YRh2PdGa4(11-20) surface (space group R-3m), t_film = 10.5 Å by HSE06 => density of states within about 0.2 eV of the Fermi level 0.408 states/eV per atom
TiTaAl, thin (10-10)-oriented layer, approximately 8 Å thick, with Ga on the outermost Al sites by r²SCAN => density of states within about 0.2 eV of the Fermi level 0.814 states/eV per atom
La2CuGa4Al3 (space group C222), Al-site Fe (FeAl) (5-fold site), 1 out of 9 by PET-OMat-S (machine-learned potential) => substitution energy 0.38 eV
CaY2O4 (space group Cmcm), Y-site Hf (HfY), 1 out of 8 by r²SCAN => computed widest gap near the Fermi level 3.463 eV, computed gap between filled and empty levels 0.000 eV